monoclinic Ag<sub>2</sub>HgSiSe<sub>2</sub>S<sub>2</sub> in C2 by DD-RSH-CAM with spin-orbit coupling → calculated E<sub>g</sub> 1.56 eV
trigonal Sr<sub>24</sub>Hf<sub>5</sub>SnO<sub>36</sub> in P-3 by hybrid DFT (HSE06) → calculated E<sub>g</sub> 5.24 eV
tetragonal Ga<sub>4</sub>SnSb<sub>2</sub>Te in I-42m by DD-r²SCANH with spin-orbit coupling → calculated E<sub>g</sub> 0.52 eV
SrSbO3 in P21/c by hybrid DFT (HSE06) → calculated E<sub>g</sub> 2.08 eV
Sr15CaGe16O48 in Fm-3m by r²SCANh → calculated E<sub>g</sub> 2.03 eV
In2HfS3 in P21/m by hybrid DFT (HSE06) → calculated E<sub>g</sub> 0.13 eV
hexagonal Na<sub>3</sub>Sr<sub>3</sub>Bi<sub>2</sub>P in P-62m by hybrid DFT (HSE06) → calculated E<sub>g</sub> 1.16 eV
orthorhombic La<sub>3</sub>Co<sub>2</sub>Sn<sub>7</sub> in Cmmm by r²SCAN+rVV10 → calculated E<sub>g</sub> 0.00 eV
ScVO3 in Pnma by hybrid DFT (HSE06) → calculated E<sub>g</sub> 2.69 eV
Cd4ZnSe5 in R3m by DD-r²SCANH with spin-orbit coupling → calculated E<sub>g</sub> 1.75 eV
trigonal InAsSe in P3m1 by hybrid DFT (HSE06) → calculated E<sub>g</sub> 0.16 eV
wolframite-type scandium orthotantalate in P2/c by DD-r²SCANH with spin-orbit coupling → calculated E<sub>g</sub> 6.61 eV